First-principles data

We ran r²SCAN on NiZr2P2 (space group P63/mmc) and found that its magnetization M is 0.00 μ_B/atom. We ran r²SCAN+rVV10 on SnCu2S3 (space group Cc) and found that its magnetization M is 0.00 μ_B/atom. We ran r²SCAN on TiLi2H6 (space group P-62m) and found that its magnetization M is 0.00 μ_B/atom. We ran r²SCAN on TiSb2O5 (space group C2/c) and found that its magnetization M is 0.00 μ_B/atom.